bixbyite Sc$_{2}$O$_{3}$, Cu at an interstitial site by hybrid DFT (HSE06) (remark: a lower state may be missing; this method missed its lab check on levels) => emission bandwidth at room temperature for electron capture by a center of charge +2 0.75 eV